Calculated properties

Calculations on a single Ni adatom at an A step (with a square microfacet) of Hf(0001) with r2SCAN+rVV10 (remark: this method missed its lab check on barriers; the slab's magnetism may be an artefact) yield an E<sub>a</sub> for hopping along the step foot of 0.706 eV, an energy barrier for an adatom at the upper step edge to hop down to the lower terrace of 1.351 eV and a step-descent barrier by exchange, from the upper step edge of 0.791 eV.

With r2SCAN+rVV10, we obtain for Al adatom at a close-packed Nb(110) step (remark: this method missed its lab check on barriers; the slab's magnetism may be an artefact) an E<sub>a</sub> for hopping along the step foot of 0.414 eV.